DFT results

With DFT-LDA, we obtain for IrPdGeSi [Pm] (-1.2% biaxial strain in the (100) plane) a d_max from Pd to its first coordination shell of 2.940 Å and a lattice strain perpendicular to the (100) planes of 0.996 %.
With DFT-LDA, we obtain for MoSSe [P-3m1] a calculated Eg^dir of 1.585 eV.
Calculations on SnGeSi2O8 [Imm2, No. 44] with DFT (PBE) yield a CBM effective mass of 0.27 m₀.
Calculations on HgTiO3 [R-3c] with DFT (PBEsol) yield an E_f of -1.96 eV per atom.
With DFT (PBE), we obtain for hexagonal YAlO3 [P63/mmc, No. 194] a relative energy vs. the Pnma polymorph of 76.11 meV per atom.
Calculations on Mg2GeSiN4 [P21] with PET-OMat-S (machine-learned potential) yield a lowest Γ-point phonon frequency excluding acoustic modes (imaginary reported as negative) of 183.4 cm-1.
With r2SCAN meta-GGA, we obtain for rhombohedral Ba2BiTaO6 a CBM effective mass of 0.50 m₀.
Calculations on Li3TaSe2Te2 [F-43m, No. 216] with DFT (PBEsol) yield an energy difference ΔE with respect to the Cmm2 ordered configuration of 3.350 meV per atom.
Calculations on B2 CoAl (-1% [111] uniaxial strain) with DFT (PBE) yield an atomic volume of 11.5 Å³/atom.
With DFT (PBEsol), we obtain for MoRu2Ir2Al4 [P3m1, No. 156] (+1.5% [0001] uniaxial strain) a DOS within ~0.2 eV of EF of 0.714 states/eV per atom, an energy relative to the unstrained structure of 0.964 meV per atom and a uniaxial stress (+ tensile, − compressive) of 1.447 GPa.
With PBE+U, we obtain for Sn2SrCaTi4O12 [I4/mmm, No. 139] (remark: doubtful) a CBM effective mass of 0.66 m₀.
Calculations on KCl (at 8 GPa) with GW (G0W0@PBE) yield a calculated E_gap of 8.88 eV. When KCl (Fm-3m) at ambient pressure is measured, the band gap is 8.4 eV (direct).